Calculated properties

ordered FeAl0.5Ga1.5 (space group C2, No. 5) by DFT-r2SCAN → mean interatomic distance between aluminum and its 10 nearest neighbouring atoms 2.640 angstrom, mean interatomic distance between gallium and its 10 nearest neighbouring atoms 2.640 angstrom